Simulation summary

| Formula | Space group | Case | Theory | Remark | Result |
|---|---|---|---|---|---|
| monoclinic BiNbO<sub>4</sub> | C2/c, No. 15 | -1% (001) biaxial strain | PBEsol | - | strain energy per atom 1.582 meV atom⁻¹; average in-plane stress (tensile positive) -2.013 GPa |
| orthorhombic TiMoSi | Ima2, No. 46 | - | r²SCAN+D3(BJ)+SOC | - | density of electronic states g(E) within roughly 0.4 eV on either side of the Fermi level 0.699 states/eV per atom; alloy formation enthalpy from the I4/mcm parent compounds Ti<sub>2</sub>Si and Mo<sub>2</sub>Si -62.38 meV atom⁻¹ |
| tetragonal SrZrPd<sub>2</sub> | P4/mmm, No. 123 | -1.5% (001) biaxial strain | HSE06 | without LO-TO splitting | highest phonon wavenumber at q = 0 (without LO–TO splitting) 178 cm^-1 |
| barium strontium hafnium oxide (BaSrHf2O6) | #44 | - | HISS | - | lowest zone-center optical phonon frequency (negative if imaginary) 21.59 cm^-1 |
| CsAg2RhF6 | R-3 | - | HSE06 | - | theoretical bandgap energy 3.9 eV |
| tetragonal ordered W<sub>0.5</sub>Mo<sub>0.5</sub>Pt<sub>2</sub> | P4/mmm, No. 123 | - | optB88-vdW | - | formation energy -0.3 eV per atom |
| Ge5SSe3Te | R3m | - | PET-OMAD-S (machine-learned potential) | without LO-TO splitting | highest phonon wavenumber at q = 0 (without LO–TO splitting) 242 cm^-1 |
| monoclinic RbKTl<sub>2</sub>Cu<sub>4</sub>Te<sub>4</sub> | C2/m, No. 12 | - | PBEsol | - | lowest zone-center optical phonon frequency (negative if imaginary) 28.98 cm^-1 |
| NbMo2 | P4/mmm | - | LDA | - | volume 16 Å3/atom |
| Tl2FBr | R-3m | - | SevenNet-l3i5 (machine-learned potential) | - | bulk modulus B<sub>0</sub> 20 GPa |
| trigonal Cd<sub>3</sub>ZnSTe<sub>3</sub> | P3m1, No. 156 | - | PBEsol | doubtful: the gap is so narrow that the bands may be inverted | hole conductivity effective mass (directional harmonic mean) 0.143 m0 |
| orthorhombic Al<sub>5</sub>N<sub>2</sub>P<sub>2</sub>As | Imm2, No. 44 | - | EV93 | - | m<sub>e</sub>* 0.43 m0 |
| orthorhombic AgAuSn<sub>8</sub> | C222, No. 21 | - | r2SCAN | - | formation energy 0.1 eV per atom |
| orthorhombic Mo<sub>3</sub>B<sub>4</sub> | Immm, No. 71 | - | r²SCAN-L | - | formation energy -0.4 eV per atom |
| trigonal MoCu<sub>2</sub>Au<sub>2</sub> | P-3m1, No. 164 | - | LAK | doubtful: it includes the strain energy of another functional's geometry | formation energy 0.2 eV per atom |
| tetragonal ordered In<sub>0.25</sub>Al<sub>0.75</sub>As | I-42m, No. 121 | - | TASK | - | theoretical min. direct gap 2.565 eV |